DFT results

[r2SCAN] RbSbS3 (P2_1): fixed-lattice temperature coefficient of the bandgap dE_g/dT around 300 K using r2SCAN phonons = -0.889 meV/K